Task: estimate the r2SCAN meta-GGA result for a neutral interstitial Cu atom in monoclinic ordered Sn<sub>0.125</sub>Si<sub>0.875</sub> (P2<sub>1</sub>/m) (32-atom supercell, Si-rich conditions).
Answer: formation energy 1.50 eV

Task: estimate the r2SCAN+D3(BJ) result for a neutral interstitial O atom in monoclinic In<sub>3</sub>N<sub>2</sub>P (Cc) (relative to the pure elements, supercell of 36 atoms).
Answer: formation energy -1.11 eV

Task: estimate the r2SCAN+D4 result for a neutral K vacancy (next to 2 Cs, 4 Cu, 5 K and 4 P) in monoclinic ordered Cs<sub>0.5</sub>K<sub>1.5</sub>CuP (Pm) (relative to the pure elements, supercell of 32 atoms) (remark: doubtful: it includes the strain energy of another functional's geometry).
Answer: formation energy 0.88 eV

Task: estimate the vdW-DF2 result for a neutral Hf vacancy (site 1 of 3) in Hf3Ti2NbO10 (Cm) (48-atom cell, from the pure elements) (remark: doubtful: it includes the strain energy of another functional's geometry).
Answer: formation energy 2.48 eV

Q: What does DFT (PBEsol) give for neutral interstitial Co in trigonal Al<sub>3</sub>NiPtCoZr<sub>3</sub> (P3) (relative to the pure elements, supercell of 27 atoms)?
A: The formation energy is 2.23 eV.

Task: estimate the DFT (PBEsol) result for a neutral Zn vacancy (site 3 of 3) in tetragonal Sn<sub>3</sub>Zn<sub>4</sub>AuSr<sub>2</sub> (P-4m2) (relative to the pure elements, supercell of 30 atoms).
Answer: formation energy 0.44 eV

Q: What does SG4 give for a neutral Ru-on-Sc antisite in ScRu2Ge2 (I4/mmm) (25-atom cell, from the pure elements) (remark: doubtful: it includes the strain energy of another functional's geometry)?
A: The formation energy is 4.34 eV.

Task: estimate the r2SCAN meta-GGA result for a neutral O vacancy (3-fold site) in trigonal Ti<sub>2</sub>Al<sub>2</sub>BaO<sub>8</sub> (P-3) (relative to the pure elements, supercell of 26 atoms).
Answer: formation energy 6.43 eV